Calculated properties

OH-terminated amorphous SiO<sub>2</sub> (4.1 OH nm⁻²), reaction [C2H3O2]* + Ru(acac)3 → acac* + [C2H3O2]Ru(acac)2 (Ru(acac)3 = tris(acetylacetonato)ruthenium) at a full inhibitor layer of acetic acid (bound by AcOH + OH* → C2H3O2* + H2O; 3.4 per nm²), less one molecule per cell,, surface cell area 1.45 nm², p = 10 Pa; transition-state theory on optB88-vdW//r2SCAN+rVV10 (remark: not checked against measurements; crowded by its periodic images; one patch of a glass that a learned potential made; the slab has a lower form; with estimated vibrations); log10 of the net rate per site in s⁻¹, ignoring competing reactions (150 °C) -16.6; log10 of the net rate per site in s⁻¹, ignoring competing reactions (250 °C) -12.3; log10 of the net rate per site in s⁻¹, ignoring competing reactions (350 °C) -11.0
process e⁻ + Ru(C<sub>2</sub>H<sub>4</sub>)(CO)<sub>4</sub> → Ru(CO)<sub>4</sub>⁻ + C<sub>2</sub>H<sub>4</sub> (DEA, gas phase); r2SCAN-D4//ωB97X-D3(BJ) (remark: not checked against measurements); thermochemical threshold energy at 0 K -0.87 eV
clean Mo(110), reaction Mo(CO)6 → Mo(CO)6* (between the inhibitors) at a full inhibitor layer of butylamine (bound by BuNH2 → C4H10N* + ½ H2; 5.9 per nm²), less one molecule per cell,, surface cell area 1.54 nm², p = 10 Pa; transition-state theory on rev-vdW-DF2//r2SCAN+rVV10 (remark: not checked against measurements; from a constrained structure, not a true saddle; the top may be a constrained point on the way into the layer; with estimated vibrations); log10 of the reverse rate constant in s⁻¹ (250 °C) -28.0; log10 of the reaction probability per collision (250 °C) -20.6
supported Pd_3 cluster on bare β-phase Mo<sub>2</sub>N(001), lowest-lying isomer found, unreacted with the support; RPBE (remark: the same calculation in r2SCAN+rVV10 missed its lab check); binding energy per atom against isolated adatoms (positive if bound) -0.25 eV; binding energy per atom against free atoms (positive if bound) 3.08 eV